Simulation summary

1. gaseous MoH2Cl, name: chlorodihydridomolybdenum: G0W0@ωB97X-D3(BJ)//ωB97X-D3(BJ) (remark: not checked against measurements) ionisation energy of occupied level 1, counted from the highest, degenerate levels grouped 9.1 eV, ionisation energy of occupied level 2, counted from the highest, degenerate levels grouped 9.4 eV, ionisation energy of occupied level 3, counted from the highest, degenerate levels grouped 11.3 eV, ionisation energy of occupied level 4, counted from the highest, degenerate levels grouped 11.6 eV, ionisation energy of occupied level 5, counted from the highest, degenerate levels grouped 11.7 eV, ionisation energy of occupied level 6, counted from the highest, degenerate levels grouped 11.9 eV
2. gaseous AlMe(OEt), name: ethoxo(methyl)aluminium: G0W0@ωB97X-D3(BJ)//ωB97X-D3(BJ) (remark: not checked against measurements) ionisation energy of occupied level 1, counted from the highest, degenerate levels grouped 7.6 eV, ionisation energy of occupied level 2, counted from the highest, degenerate levels grouped 10.6 eV, ionisation energy of occupied level 3, counted from the highest, degenerate levels grouped 11.0 eV, ionisation energy of occupied level 4, counted from the highest, degenerate levels grouped 11.2 eV, ionisation energy of occupied level 5, counted from the highest, degenerate levels grouped 11.9 eV, ionisation energy of occupied level 6, counted from the highest, degenerate levels grouped 13.3 eV
3. gaseous AsHMe, name: hydrido(methyl)arsenic: G0W0@ωB97X-D3(BJ)//ωB97X-D3(BJ) (remark: not checked against measurements) ionisation energy of occupied level 1, counted from the highest, degenerate levels grouped 8.7 eV, ionisation energy of occupied level 2, counted from the highest, degenerate levels grouped 10.1 eV, ionisation energy of occupied level 3, counted from the highest, degenerate levels grouped 10.5 eV, ionisation energy of occupied level 4, counted from the highest, degenerate levels grouped 12.1 eV, ionisation energy of occupied level 5, counted from the highest, degenerate levels grouped 12.2 eV, ionisation energy of occupied level 6, counted from the highest, degenerate levels grouped 14.7 eV
4. gaseous RhH(PF3)3, name: hydridotris(trifluorophosphine)rhodium: G0W0@ωB97X-D3(BJ)//ωB97X-D3(BJ) (remark: not checked against measurements) ionisation energy of occupied level 1, counted from the highest, degenerate levels grouped 8.7 eV, ionisation energy of occupied level 2, counted from the highest, degenerate levels grouped 9.7 eV, ionisation energy of occupied level 3, counted from the highest, degenerate levels grouped 9.9 eV, ionisation energy of occupied level 4, counted from the highest, degenerate levels grouped 10.7 eV, ionisation energy of occupied level 5, counted from the highest, degenerate levels grouped 11.2 eV, ionisation energy of occupied level 6, counted from the highest, degenerate levels grouped 12.7 eV